Calculated properties

H6LiMn3O24Se8 (R-3, #148) (calculated at 300 K) was studied in r2SCAN+U, where its Γ_4ph as a percentage of Γ_total for heat-carrying phonons equals 7 and its percentage contribution of tunneling to thermal conductivity equals 31.